Calculated properties

crystal & space group & functional & result \\
\hline
NaGdP4O12 & P21/c & r²SCAN & mean Bader basin volume (Na) 9.0 Å³; mean Bader basin volume (Gd) 14.2 Å³; mean Bader basin volume (P) 2.8 Å³; mean Bader basin volume (O) 15.9 Å³ \\
orthorhombic Ba$_{2}$LaGeS$_{5}$ & Cmc2$_{1}$, no. 36 & r2SCAN+rVV10 & mean Bader basin volume (Ba) 26.6 Å³; mean Bader basin volume (La) 21.5 Å³; mean Bader basin volume (Ge) 16.0 Å³; mean Bader basin volume (S) 31.4 Å³ \\
tetragonal CaPtGaAl$_{2}$ & I4mm, no. 107 & r²SCAN & mean Bader basin volume (Ca) 13.9 Å³; mean Bader basin volume (Pt) 35.6 Å³; mean Bader basin volume (Ga) 27.1 Å³; mean Bader basin volume (Al) 9.7 Å³ \\
orthorhombic CaCu$_{2}$ZnSi & Imm2, no. 44 & r²SCAN & mean Bader basin volume (Ca) 13.5 Å³; mean Bader basin volume (Cu) 17.1 Å³; mean Bader basin volume (Zn) 16.1 Å³; mean Bader basin volume (Si) 20.0 Å³ \\
triclinic C$_{18}$H$_{10}$CrN$_{2}$O$_{6}$ & P-1, no. 2 & r2SCAN+rVV10 & mean Bader basin volume (N) 10.8 Å³; mean Bader basin volume (H) 6.3 Å³; mean Bader basin volume (Cr) 7.9 Å³; mean Bader basin volume (C) 10.3 Å³; mean Bader basin volume (O) 18.8 Å³ \\
Pd3Ag2As2 & C2/m & r²SCAN & mean Bader basin volume (Pd) 16.1 Å³; mean Bader basin volume (Ag) 17.5 Å³; mean Bader basin volume (As) 17.8 Å³ \\
cubic ScMgRhSn & F-43m, no. 216 & r²SCAN & mean Bader basin volume (Sc) 11.8 Å³; mean Bader basin volume (Mg) 5.9 Å³; mean Bader basin volume (Rh) 26.2 Å³; mean Bader basin volume (Sn) 27.1 Å³ \\
triclinic C$_{11}$H$_{17}$Br$_{2}$InN$_{4}$OS & P-1, no. 2 & r2SCAN+rVV10 & mean Bader basin volume (Br) 40.7 Å³ \\